First-principles data

formula	symmetry	system	theory	remark	surface energy per unit area [J m-2]
BiI2LaO2	No. 99	(100) slab	r²SCAN+D4	perhaps lowered by a distortion	0.62
BaSrCaWO6	Cm	(010) surface	r²SCAN+rVV10	-	1.32